Calculations on HfSnMoO6 (P42nm) with r²SCAN yield a maximum spin moment within an atomic sphere of 1.07 μ_B and an energy change from the most favourable altermagnetic order to the most favourable competing order of -12 meV per magnetic atom.
With r2SCAN+rVV10, we obtain for monoclinic C11H10N2O2 (No. 4) a H–N nearest-neighbor distance of 1.04 Å, a C–H nearest-neighbor distance of 1.08 Å, a C–O nearest-neighbor distance of 1.22 Å, a C–C nearest-neighbor distance of 1.35 Å and a C–N nearest-neighbor distance of 1.37 Å.
With r2SCAN+U, we obtain for monoclinic CoTcO5 (No. 15) an average volume per atom of 14.9 Å^3/atom.
With r²SCAN, we obtain for tetragonal Ba2Rh4Sn3Sb (No. 115) an E_f of -0.67 eV per atom.
Calculations on tetragonal La4CuAg (No. 123) with r²SCAN (remark: metallic, and in good metals electrons carry most of the heat) yield a B/G ratio of 1.96, a longitudinal sound velocity vL of 3.14 km s⁻¹, a sound velocity vT (shear mode) of 1.73 km s⁻¹, a Debye sound velocity vD of 1.93 km s⁻¹, a ΘD of 185 K and a κ_min of 0.38 W/mK.
With r2SCAN+rVV10, we obtain for InTe (Pm-3m) an ε2^inter(0.5 eV) of 1.8, an ε2^inter(0.75 eV) of 1.6, an ε2^inter(1 eV) of 7.9, an ε2^inter(1.25 eV) of 14, an ε2^inter(1.5 eV) of 19 and an ε2^inter(2 eV) of 11.
Calculations on orthorhombic La5Sn2Te2 (No. 64) with r2SCAN+rVV10 yield a number of 5d electrons per lanthanum atom in filled states of 2.2, a band center ε_5d − EF of occupied La states of -1.92 eV, a number of 4f electrons per lanthanum atom in filled states of 0.1, a band center ε_4f − EF of occupied La states of -1.70 eV, a number of 5s electrons per tin atom in filled states of 1.3 and a band center ε_5s − EF of occupied Sn states of -7.17 eV.
Calculations on orthorhombic MgNiPtO4 (No. 74) with r2SCAN+U yield an unsigned on-site spin magnetic moment (Ni, w/ SOC) of 1.69 μ_B.
With r²SCAN, we obtain for hexagonal YRhCu (No. 187) a color coordinate L* of 79, a CIELAB a* of 2, a CIE b* of -2 and a metric chroma C*ab of 2.
Calculations on hexagonal Sr2FeGa3 (No. 194) with r²SCAN yield a product of resistivity and electron mean free path along the least favourable axis of 61.5 ×10⁻¹⁶ Ω m².
With r2SCAN+rVV10, we obtain for monoclinic AgGa2Br8 (No. 12) a hole eff. mass (6° from a) of 8.5 m_e and a b-axis hole effective mass of 30 m_e.
Calculations on cubic Y3GaC (No. 221) with r²SCAN yield a ⟨q_Bader⟩(Y) of 1.60 e, a ⟨q_Bader⟩(Ga) of -2.39 e and a ⟨q_Bader⟩(C) of -2.40 e.